Calculated properties

At the DFT-r2SCAN level, Cr₃N₂ in I4/mmm shows a saturation magnetization of 0.48 T and a Fermi-level spin polarization of -26 %.
According to r²SCAN+U, Ba3U2VO9 in P-3m1 has a nearest-neighbour bond length d(U–O) of 2.11 Å, a nearest-neighbour bond length d(V–O) of 2.13 Å and a nearest-neighbour bond length d(Ba–O) of 2.94 Å.
According to DFT-r2SCAN, SnZn₂Ca₈ in Imm2 has a ΔH_f of -0.26 eV per atom.
At the DFT-r2SCAN level, AlSr₂HO₃ in I4mm shows an energy spacing of the two uppermost valence bands of 1.02 eV.
At the DFT-r2SCAN level, ScTi3Rh4 in P4/mmm shows a nearest-neighbour bond length d(Ti–Rh) of 2.66 Å and a nearest-neighbour bond length d(Sc–Rh) of 2.76 Å.
According to DFT-r2SCAN, PtMoZr₂ in P4/mmm has an imaginary dielectric function ε_2 (interband only) at 0.5 eV of 57, an imaginary dielectric function ε_2 (interband only) at 0.75 eV of 56, an imaginary dielectric function ε_2 (interband only) at 1 eV of 43, an imaginary dielectric function ε_2 (interband only) at 1.25 eV of 36, an imaginary dielectric function ε_2 (interband only) at 1.5 eV of 30 and an imaginary dielectric function ε_2 (interband only) at 2 eV of 26.
At the DFT-r2SCAN level, Zn₂Cu₃ in Fdd2 shows a R at λ = 450 nm of 61 %, a R at λ = 550 nm of 63 %, a R at λ = 633 nm of 69 % and a R at λ = 650 nm of 70 %.
According to r²SCAN+rVV10, Ag₂BaSiSe₂S₂ in C2 has an electron DOS mass m_de of 0.26 m_0, an effective conduction band density of states (300 K) of 3.4e+18 cm^-3, an energy separation to the next conduction band of 1.34 eV, a hole effective mass of 0.43 m_0, a hole DOS mass m_dh of 0.43 m_0 and an effective DOS N_v (T = 300 K) of 7.2e+18 cm^-3.